| Compound | Space group | System | Functional | Remark | -d ln D/d(1/kBT) at 300 °C, D being the net-transport (not tracer) diffusivity of Au [eV] | log10 D_Au (cm²/s) at 100 °C, net transport, not tracer | log10 D_Au (cm²/s) at 300 °C, net transport, not tracer | log10 D_Au (cm²/s) at 400 °C, net transport, not tracer |
|---|---|---|---|---|---|---|---|---|
| cubic gold dialuminide | Fm-3m | off-stoichiometric, +0.2 at.% Al | RPBE + transition-state theory with r²SCAN vibrations | the same calculation in r2SCAN missed its lab check on diffusion in compounds; a lower path may exist | 2.17 | -31.5 | -21.3 | -18.5 |